Simulation summary

Task: estimate the WC result for Fe4Co3Ni [#123].
Answer: D(E) averaged from about 0.2 eV below to about 0.2 eV above EF 1.062 states/eV per atom, spin polarization near EF -71.85 % and maximum site-projected spin moment 2.781 Bohr magnetons

Q: What does DFT (PBEsol) give for ordered W0.5Mo0.5RuCo2 [#38] ((001) biaxial strain, ε = +1%)?
A: The D(E) averaged from about 0.2 eV below to about 0.2 eV above EF is 0.827 states/eV per atom, the elastic strain energy is 4.482 meV per atom and the average in-plane stress (tensile positive) is 6.012 GPa.

Q: What does revPBE give for B2 NbRu [Pm-3m]?
A: The D(E) averaged from about 0.2 eV below to about 0.2 eV above EF is 1.670 states/eV per atom and the avg. Fermi velocity vF is 3.063 10⁵ m/s.

Task: estimate the DFT (PBE) result for GeSb2SeTe3 [#160] ((0001) biaxial strain, ε = +1.6%) (remark: doubtful).
Answer: D(E) averaged from about 0.2 eV below to about 0.2 eV above EF 0.304 states/eV per atom

Q: What does WC give for a two-dimensional crystal of ZrSeTe (uniaxial ΔL/L0 = -1% along the in-plane direction orthogonal to a shortest lattice vector)?
A: The D(E) averaged from about 0.2 eV below to about 0.2 eV above EF is 0.286 states/eV per atom.

Q: What does DFT-LDA give for AgS [#15] ((001) biaxial strain, ε = -2.4%)?
A: The D(E) averaged from about 0.2 eV below to about 0.2 eV above EF is 0.399 states/eV per atom, the avg. Fermi velocity vF is 5.764 10⁵ m/s, the elastic strain energy is 4.170 meV per atom and the average in-plane stress (tensile positive) is -1.457 GPa.

Task: estimate the DFT (PBEsol) result for a two-dimensional crystal of TbLaTe6 (both in-plane lattice constants changed by +1.6%).
Answer: D(E) averaged from about 0.2 eV below to about 0.2 eV above EF 0.994 states/eV per atom, spin polarization near EF -70.11 %, maximum site-projected spin moment 5.874 Bohr magnetons, elastic strain energy 6.971 meV per atom and average in-plane stress (tensile positive) 2.804 N/m

Task: estimate the DFT (PBEsol) result for TiNb3 [#10].
Answer: D(E) averaged from about 0.2 eV below to about 0.2 eV above EF 1.540 states/eV per atom

Q: What does DFT (PBE) give for PtNiSi2 [#26] (-2.4% equibiaxial strain in (100), other strain components zero)?
A: The D(E) averaged from about 0.2 eV below to about 0.2 eV above EF is 0.224 states/eV per atom and the average in-plane stress (tensile positive) is -10.26 GPa.

Q: What does DFT (PBE) give for ZnGeN2 (zinc germanium nitride) [#187] (with the lattice vectors of ZnSiN2)?
A: The D(E) averaged from about 0.2 eV below to about 0.2 eV above EF is 0.277 states/eV per atom and the avg. Fermi velocity vF is 4.306 10⁵ m/s.

Task: estimate the DFT (PBE) result for ordered Zr0.5Ti0.5TaSi2 [#25] (remark: doubtful: the k-mesh, or the interpolation on it, may be too coarse).
Answer: D(E) averaged from about 0.2 eV below to about 0.2 eV above EF 0.474 states/eV per atom

Q: What does vdW-DF-C09 give for HfS2 [P63/mmc] (remark: doubtful)?
A: The D(E) averaged from about 0.2 eV below to about 0.2 eV above EF is 0.136 states/eV per atom.

Q: What does GFN1-xTB (tight binding) give for NbMoSe4 [#187] (remark: doubtful: it relaxed to a cell whose proportions differ from the given one's by over 8%)?
A: The D(E) averaged from about 0.2 eV below to about 0.2 eV above EF is 0.825 states/eV per atom.

Q: What does r2SCAN meta-GGA give for Ni [Fm-3m]?
A: The D(E) averaged from about 0.2 eV below to about 0.2 eV above EF is 1.263 states/eV per atom, the avg. Fermi velocity vF is 3.458 10⁵ m/s, the spin polarization near EF is -77.83 %, the Hill-averaged shear modulus GH is 105.2 GPa, the isotropic Young's modulus in the Voigt–Reuss–Hill (VRH) scheme is 271.4 GPa and the elastic stiffness c11 is 302.7 GPa.
Experiment gives Ni (Fm-3m) a shear modulus of 75 GPa (fcc), a Young's modulus of 200 GPa (fcc) and a C11 of 248.1 GPa (fcc, 298 K).

Q: What does r2SCAN meta-GGA give for Au4CuIn2Sn [#25] (at p = 12 GPa)?
A: The D(E) averaged from about 0.2 eV below to about 0.2 eV above EF is 0.304 states/eV per atom.

Task: estimate the r2SCAN meta-GGA result for ordered W0.5Mo0.5N [#164] ((0001) biaxial strain, ε = +2.4%).
Answer: D(E) averaged from about 0.2 eV below to about 0.2 eV above EF 0.425 states/eV per atom and avg. Fermi velocity vF 7.408 10⁵ m/s